formula; space group; case; theory; remark; result
Mg-Hf co-doped wurtzite GaN with 8.33% Mg and 8.33% Hf on the cation sites; -; σ = 0, single SQS configuration, Ga40Mg4Hf4N48; r2SCAN+rVV10; -; "CN_eff(N) 3.9; average first-shell bond length of N 1.964 Å"
Y/Nb-codoped HfO2 in the antipolar Pbca phase, 6.25 cation% Y and 6.25 cation% Nb; -; σ = 0, single SQS configuration, Hf28Y2Nb2O64; LDA; not checked against measurements; energy relative to the polar o-phase (Pca2_1) -17.1 meV per formula unit
gas-phase reaction InF3(NHMe2) → InF3 + HNMe2; -; -; CCSD(T)//PBE0-D3(BJ); -; bond dissociation enthalpy (BDE) at 298 K 164.4 kJ/mol
Si(CH3)2 adsorbed on Ni(111); -; -; rev-vdW-DF2; -; "shortest adsorbate-to-substrate Si–Ni bond distance 2.24 Å; intra-adsorbate C–H bond length 1.10 Å; intra-adsorbate C–Si bond length 1.89 Å"
reaction SiN(C(CH3)(NCH3))(CH3)* → Me-amd* + Si* on Si-terminated CoSi2(111); -; Me-amd: N,N'-dimethylacetamidinate; RPBE//rev-vdW-DF2; -; activation energy from the adsorbed reactant 1.84 eV
beta-Ga2O3; C2/m; In(Ga), ground-state structure at each charge state q; HSE; not checked against measurements; "lowest principal elastic dipole moment at charge 0 (positive sign: defect expands the lattice) 8.3 eV; middle principal value of the elastic dipole tensor Pij at q = 0 (positive = expands the crystal) 9.8 eV; largest principal value of the elastic dipole tensor in charge state 0 (positive for lattice expansion) 11.1 eV"
alpha-Al2O3; R-3c; Mg on Al's site next to a vacancy of O, charge 0, spin 1/2, about C1 symmetry, nucleus: Al with 5 O at 1.80 to 1.96 Å, 2.91 Å from the atom with the most spin; r2SCAN on HSE06 geometries; the isotropic part lacks core polarization; "²⁷Al isotropic hyperfine coupling constant 54.7 MHz; ²⁷Al dipolar hyperfine coupling b (A∥ = a_iso + 2b) 7.98 MHz"
gas-phase reaction Hf(CH3)2Cp2 → Hf(cyclo[CCHCHCHCH])(CH3)Cp + CH4; -; -; r2SCAN+rVV10//PBE0-D3(BJ); the same calculation in ωB97M-V missed its lab check on main-group barriers; activation enthalpy at 298 K (one step) 227.4 kJ/mol
non-crystalline SiO2 with 4.1 surface OH groups per square nanometer; -; "(1-ethyl-1,4-cyclohexadiene)(ethylbenzene)ruthenium adsorbed on a full inhibitor layer of (dimethylamino)trimethylsilane (bound by SiMe3(NMe2) + H* → SiC3H9* + C2H7N; 2.8 per nm²), lateral cell area 1.45 nm², under 10 Pa of gas"; transition-state theory on r2SCAN+rVV10; "not checked against measurements; crowded by its periodic images; one patch of a glass that a learned potential made; the slab has a lower form; with estimated vibrations"; log10(equilibrium coverage) of the molecularly adsorbed species at 250 °C, as a fraction of sites and with reactions neglected -10.0
(110)-oriented α-PdCl2; -; reaction Pd(acac)* + Cl* → Pd vacancy + PdCl(acac)(g) at a top Pd atom (originally bonded to 4 Cl), surface unit cell of 1.55 nm²; HSE06-D3(BJ)//r2SCAN+rVV10; "not checked against measurements; a state may be metastable"; energy cost of releasing the etch product from the surface into the gas phase 3.88 eV
oxygen-deficient ferroelectric o-phase Hf0.5Zr0.5O2 (Pca2_1), uncompensated, O-site vacancy fraction 3.12%; -; no applied stress, Hf16Zr16O62 quasirandom supercell (one configuration), homogeneous reversal via polar-spacer layer interchange; r2SCAN+rVV10; not checked against measurements; "ferroelectric switching barrier 64.8 meV per formula unit; ΔE(reversed − initial), same dopant site occupancy 15.8 meV per formula unit; spontaneous polarization Ps (half the switched charge along c) 55.0 μC/cm²"
regular Si–Si bond near the Si(001)/Si4O5N2 interface; -; 1.0 Å into the Si from interface 1, total charge 0, reaction: Si-Si + H2O → Si-OH + H-Si; r²SCAN; "one path at one site in one model; only H's modes are counted; not checked against measurements"; "change in forward barrier height due to zero-point energy, for hydrogen -0.171 eV; zero-point energy contribution to the forward reaction barrier for deuterium -0.121 eV; zero-point energy correction to the reverse barrier for hydrogen -0.072 eV; change in reverse barrier height due to zero-point energy, D case -0.051 eV; zero-point energy of the products minus that of the reactants, with hydrogen -0.099 eV; change in reaction energy due to zero-point energy, deuterated -0.070 eV"
amorphous oxide with a metal composition of In:Ga:Zn = 1:3:2; -; "O atom (of a hydroxyl; neighbours Zn at 2.02 Å (which has 4 O), Ga at 2.14 Å (6 O), In at 2.28 Å (5 O); H at 0.972 Å; 0.97 Å from the defect) at interstitial H (charge +1; as a hydroxyl; nearest metals Zn at 2.4 Å, Zn at 2.5 Å, Ga at 2.6 Å, Zn at 2.7 Å and In at 2.7 Å)"; HSE06 on r2SCAN geometries; "such values missed their lab check; a learned potential made the glass"; "electric quadrupole coupling constant C_Q of the O-17 nucleus -6.31 MHz; quadrupolar asymmetry 0.42"
otherwise H-covered Si(001)-2×1 with rebonded SB steps; -; reaction SiCl4(g) → SiCl3* + Cl* (dissociative adsorption) at the two atoms of the upper terrace's last dimer (bare Si and bare Si), 4.73 nm² cell; rev-vdW-DF2//r2SCAN+rVV10; "r2SCAN+rVV10 missed its lab check on barriers; a barrierless path may exist"; "energy barrier measured from the adsorbed state 0.38 eV; apparent activation energy (TS relative to the separated reactants) -0.02 eV; Ea,rev 2.33 eV; overall barrier height, largest energy difference between any state and a later, higher one 0.38 eV"
gaseous MnOCl; -; name: chlorooxomanganese; ωB97M-V without VV10//ωB97X-D3(BJ); spin-contaminated; total dipole moment 0.22 D
the reaction Ir(CH2CHCH2)(CO)3* → Ir(CH2CCH2)(CO)3* + H* on Si-terminated IrSi(011) (axes b < a < c); -; -; harmonic transition-state theory on rev-vdW-DF2; this method missed its lab check on barriers; "base-10 logarithm of the forward reaction rate constant in s⁻¹ at 200 °C -0.1; base-10 logarithm of the forward reaction rate constant in s⁻¹ at 300 °C 2.2; base-10 logarithm of the forward reaction rate constant in s⁻¹ at 400 °C 3.9; base-10 logarithm of the per-site reverse rate constant in s⁻¹ at 300 °C and unit coverages -1.8; log10 of the reactive sticking probability at 300 °C 0.0"